Calculated properties

iron tin fluoride FeSnF6 (R-3) by MS-PBEl => maximum site-projected spin moment 3.737 μB
Zr3Zn2In intermetallic (P4/mmm) by r2SCAN+D3(BJ) => atomic volume 19.1 A^3/atom
K3F2Br (Immm), +1.5% uniaxial strain along [100] by SG4 => atomic volume 25.8 A^3/atom
SnSi3 (P3m1), -3% uniaxial strain along [0001], other dimensions held by r2SCAN meta-GGA => E_strained − E_unstrained 12.91 meV/atom, uniaxial normal stress (compression negative) -6.000 GPa